When AlH2(CH3) adsorbate on Al-terminated γ-TiAl (110) is calculated with detailed balance with unit sticking on rev-vdW-DF2 (remark: this method missed its lab check on binding energies), the log10 k_des (s⁻¹) at 200 °C is -3.8, the log10 k_des (s⁻¹) at 300 °C is -0.2 and the log10 k_des (s⁻¹) at 400 °C is 2.3. We ran detailed balance with unit sticking on optB88-vdW//rev-vdW-DF2 on CH3NCH2* on Al/Rh-terminated RhAl(110) (remark: the same calculation in rev-vdW-DF2 missed its lab check on binding energies) and found that its log10 k_des (s⁻¹) at 200 °C is 4.7, its log10 k_des (s⁻¹) at 300 °C is 7.0 and its log10 k_des (s⁻¹) at 400 °C is 8.6. When SiH3N(CH3)2 adsorption on Ru/Si-terminated CsCl-type RuSi(110) is calculated with detailed balance with unit sticking on r²SCAN+rVV10//rev-vdW-DF2 (remark: the same calculation in rev-vdW-DF2 missed its lab check on binding energies), the log10 k_des (s⁻¹) at 200 °C is -5.4, the log10 k_des (s⁻¹) at 300 °C is -1.2 and the log10 k_des (s⁻¹) at 400 °C is 1.8. We ran detailed balance with unit sticking on RPBE//rev-vdW-DF2 on RhF5 adsorbed on Rh(111) (remark: the same calculation in rev-vdW-DF2 missed its lab check on binding energies) and found that its log10 k_des (s⁻¹) at 200 °C is -15.3, its log10 k_des (s⁻¹) at 300 °C is -9.5 and its log10 k_des (s⁻¹) at 400 °C is -5.4.